Calculated properties

r²SCAN gives La₄MgIn₃ (space group No. 139) a La 5d partial density of states at the Fermi level per eV per La atom of 1.18, a La 4f partial density of states at the Fermi level per eV per La atom of 0.099, an In 5s partial density of states at the Fermi level per eV per In atom of 0.037 and an In 5p partial density of states at the Fermi level per eV per In atom of 0.38.